Computed values

We ran PBEsol on HSE06 geometries on Mg_{Sn} in rutile SnO2 (space group P4_2/mnm, No. 136) (charge +1, spin 3/2, about Cs symmetry, nucleus: Sn with 6 O at 2.01 to 2.16 Å, 2.16 Å from the atom with the most spin, mean of 2 alike) (remark: a lower, rearranged state exists; the ground state is unsure; not a gapped ground state in this method; the isotropic part lacks core polarization) and found that its isotropic component of the tin-119 hyperfine tensor is 64.3 MHz and its ¹¹⁹Sn dipolar hyperfine coupling T (A∥ = a_iso + 2T) is 1.34 MHz.